| Compound | Symmetry | Method | Remark | Harmonic average of the effective mass of holes over crystal directions [m0] |
|---|---|---|---|---|
| Ag₂InGaO₄ | P3̄m1, trigonal | r2SCAN meta-GGA | doubtful | 1.261 |
| Cs2IrF5 | P4/mmm | r2SCAN meta-GGA | doubtful | 4.634 |
| KGaSiS4 | C2 | LMBJ | doubtful | 3.687 |
| Mg2GeTe4 | I-42m | GGA-PBEsol | doubtful | 0.645 |